* Y3NiSn7 (Amm2): r²SCAN bandwidth of hyperbolic dispersion 0.00 eV, avg. Im ε$_{inter}$ for λ from 800 to 2500 nm 50
* Tl$_2$BaGeBr$_6$ (P2$_1$/c): r²SCAN+rVV10 6s orbital population per Tl atom (occupied states) 2.0, VBM-referenced center of mass of the occupied Tl 6s partial DOS -3.62 eV, 6p orbital population per Tl atom (occupied states) 0.8, 5p orbital population per Ba atom (occupied states) 6.0, VBM-referenced center of mass of the occupied Ba 5p partial DOS -11.92 eV, 4s orbital population per Ge atom (occupied states) 2.0